HISS predicts that the F-decorated V_N near the interface between Al2O3 and GaN(0001) (0.9 Å inside GaN from interface 2, Al2O3/GaN on the (000-1) N face) (remark: one site in one model; not checked against measurements) has a passivation reaction energy relative to F2 molecules, with the Fermi level at GaN midgap (negative if exothermic) of -4.98 eV and a reaction energy for defect + HF → passivated defect + 1/2 H2 (negative if exothermic), Fermi level at midgap of GaN of -1.94 eV. HSE06 gives a near-interface O vacancy with incorporated F in the Si4O5N2/Si(001) stack (distance from interface 1 into the amorphous Si4O5N2: 1.5 Å) (remark: one site in one model; not checked against measurements) a passivation reaction energy referenced to molecular F2 (E_F at Si mid-gap, negative = exothermic) of -3.49 eV and a ΔE_rxn for passivation (HF in, 1/2 H2 out, E_F at Si midgap, neg. = exothermic) of -0.59 eV. HSE06 predicts that an O vacancy plus F close to the interface between monoclinic-phase HfO2(001) and amorphous SiO2 (distance from interface 1 into the amorphous SiO2: 6.2 Å) (remark: one site in one model; includes a wider rearrangement of the stack; not checked against measurements) has a passivation reaction energy (negative if exothermic) exchanging atoms with F2 molecules (Fermi level at mid-gap of monoclinic HfO2) of -2.53 eV and a passivation reaction energy (negative if exothermic) from HF, releasing 1/2 H2 (Fermi level at mid-gap of monoclinic HfO2) of 0.37 eV. HSE06 predicts that an O vacancy with added 2 F near the interface of SiO2 on Si0.75Ge0.25(001) strained to Si (0.3 Å into the Si0.75Ge0.25 from interface 1) (remark: one site in one model; includes a wider rearrangement of the stack; not checked against measurements) has a passivation reaction energy relative to F2 molecules, with the Fermi level at Si0.75Ge0.25 midgap (negative if exothermic) of -8.16 eV and a passivation reaction energy (negative if exothermic) from 2 HF, releasing H2 (Fermi level at mid-gap of Si0.75Ge0.25) of -2.35 eV.